Computed values

Q: What does rev-vdW-DF2//r²SCAN+rVV10 give for the reaction HfCl4 → HfCl3* + Cl* at a full inhibitor layer of methanesulfonic acid (bound by MeSO3H → CH3SO3* + ½ H2; 5.7 per nm²) on pristine Ru(0001) (1.57 nm² cell) (remark: not checked against measurements; includes a rearrangement of the surface; the inhibitors move aside, over an unknown barrier; the top may be a constrained point on the way into the layer)?
A: The transition-state energy (relative to the separated reactants) is 0.13 eV and the shift of the transition-state energy by the inhibitor (inhibited less uninhibited surface, each at its best site) is 2.46 eV.

Q: What does rev-vdW-DF2//r²SCAN+rVV10 give for the reaction O-H* + WF6 → O-WF5* + HF at a full inhibitor layer of bis(dimethylamino)dimethylsilane (bound by SiMe2(NMe2)2 + H* → SiC4H12N* + C2H7N; 2.1 per nm²) on a-SiO₂ with a surface OH coverage of 4.1 per nm² (1.45 nm² cell) (remark: not checked against measurements; one patch of a glass that a learned potential made; the slab has a lower form)?
A: The transition-state energy (relative to the separated reactants) is 1.02 eV, the activation barrier (from the adsorbed state) is 1.38 eV, the shift of the transition-state energy by the inhibitor (inhibited less uninhibited surface, each at its best site) is 0.82 eV, the reaction energy (from the separated reactants to the adsorbed products) is 0.38 eV and the reaction energy (from the separated reactants to the separated products) is 0.42 eV.

Q: What does rev-vdW-DF2//r²SCAN+rVV10 give for the reaction O-H* + HfCl4 → O-HfCl3* + HCl at a full inhibitor layer of CF3COOH (bound by CF3COOH + OH* → C2O2F3* + H2O; 4.2 per nm²), less one molecule per cell, on a-HfO₂ with a surface OH coverage of 6.7 per nm² (1.19 nm² cell) (remark: not checked against measurements; from a constrained structure, not a true saddle; one patch of a glass that a learned potential made; the products lie above the transition state)?
A: The transition-state energy (relative to the separated reactants) is 0.12 eV and the shift of the transition-state energy by the inhibitor (inhibited less uninhibited surface, each at its best site) is 1.43 eV.

Task: estimate the ωB97M-V//r²SCAN+rVV10 result for the reaction Mo(CO)6 → MoC6O6(NH2)* (in which the surface's Si-N bond parts, with what it took from the surface in brackets) at a full inhibitor layer of butylamine (bound by BuNH2 → C4H11N*; 1.7 per nm²), less one molecule per cell, on amorphous Si₃N₄ film surface with NH₂ and NH site densities of 4.3 and 4.3 nm⁻², respectively (1.16 nm² cell) (remark: not checked against measurements; its edge-sharing tetrahedra may be unusually reactive; one patch of a glass that a learned potential made; the slab has a lower form).
Answer: transition-state energy (relative to the separated reactants) 0.82 eV, activation barrier (from the adsorbed state) 1.50 eV, shift of the transition-state energy by the inhibitor (inhibited less uninhibited surface, each at its best site) -0.34 eV and reaction energy (from the separated reactants to the adsorbed products) -0.62 eV

Task: estimate the ωB97M-V//r²SCAN+rVV10 result for the reaction O-H* + Mo(NtBu)2(NMe2)2 → O-Mo(NtBu)2(NMe2)* + HNMe2 (Mo(NtBu)2(NMe2)2 = bis(tert-butylimido)bis(dimethylamido)molybdenum) at a full inhibitor layer of acetylacetone (enol) (bound by Hacac + OH* → C5H7O2* + H2O; 3.6 per nm²) on a-Al₂O₃ with a surface OH coverage of 7.2 per nm² (1.11 nm² cell) (remark: not checked against measurements; a surface atom is drawn up, over an unknown barrier; an unconfirmed saddle; one patch of a glass that a learned potential made; the slab has a lower form).
Answer: transition-state energy (relative to the separated reactants) 0.66 eV and shift of the transition-state energy by the inhibitor (inhibited less uninhibited surface, each at its best site) 1.91 eV

Q: What does rev-vdW-DF2 on r²SCAN+rVV10 geometries give for the reaction B-N + H2O → B-OH + H-N of one molecule with one B-N bond in a-SiBCN containing 8 at.% H (Si₂₈B₂₄N₅₄C₈H₁₀ cell) (at one 1.49 Å bond picked as typical, with the attacked B bonded to 2 N and 1 C, and the leaving N to 1 B and 2 Si at angles of 104° and 129° to the bond) (remark: barely checked against measurements; the glass is a bond-switching model; this glass's gap and easiest reactions may be those of defects; probably about 0.2 eV too low, to judge by coupled cluster on molecules)?
A: The transition-state energy (relative to the free gas and the empty glass) is 0.91 eV and the activation barrier (from the molecule's lowest state beside the bond) is 1.61 eV.

Task: estimate the rev-vdW-DF2//r²SCAN+rVV10 result for the reaction HfCp(NMe2)3 → C11H22HfN3* + H* (by C-H scission; HfCp(NMe2)3 = (cyclopentadienyl)tris(dimethylamido)hafnium) at a full inhibitor layer of pyrrole (bound by pyrrole → C4H4N* + ½ H2; 4.7 per nm²), less one molecule per cell, on pristine W(110) (1.48 nm² cell) (remark: not checked against measurements).
Answer: transition-state energy (relative to the separated reactants) -0.04 eV, activation barrier (from the adsorbed state) 0.93 eV and shift of the transition-state energy by the inhibitor (inhibited less uninhibited surface, each at its best site) 2.62 eV

Q: What does rev-vdW-DF2//r²SCAN+rVV10 give for the reaction [C6H5N]H* + GaMe3 → [C6H5N]GaMe2* + CH4 (GaMe3 = trimethylgallium) at a full inhibitor layer of aniline (bound by aniline → C6H6N* + ½ H2; 2.6 per nm²) on bare Mo(110) (1.54 nm² cell) (remark: not checked against measurements)?
A: The transition-state energy (relative to the separated reactants) is 0.94 eV, the activation barrier (from the adsorbed state) is 1.54 eV, the reaction energy (from the separated reactants to the adsorbed products) is -0.71 eV and the reaction energy (from the separated reactants to the separated products) is -0.56 eV.